Calculated properties

r2SCAN meta-GGA run on Zr2Pd2AlSb (I-42d) finished: maximum longitudinal piezoelectric modulus e = 0.33 C m⁻², maximum longitudinal piezoelectric strain coefficient = 2.4 pC/N, largest shear piezoelectric strain coefficient = 4.4 pC/N, absolute value of the hydrostatic piezoelectric modulus dh = 0.0 pC/N, maximum longitudinal piezoelectric voltage coefficient = 11.6 mV m/N, maximum k_t² = 0.2 %
r²SCAN+rVV10 run on Ag2CdSiTe4 (I-42m, no. 121), at 300 K finished: force from third-order IFCs as % of that from second-order IFCs at classical thermal displacements = 23, % of heat-carrying phonon scattering from 4ph processes = 31, off-diagonal contribution to lattice thermal conductivity in percent = 13
r²SCAN and HSE06 run on lithium nitridoferrate(III) (Ibam, no. 72) finished: wavenumber of the highest-lying longitudinal polar phonon = 714 1/cm
r²SCAN+rVV10 run on 1T-hafnium disulphide (P-3m1, no. 164), at 300 K finished: 50% thermal conductivity accumulation frequency = 45 1/cm, 90% thermal conductivity accumulation frequency = 119 1/cm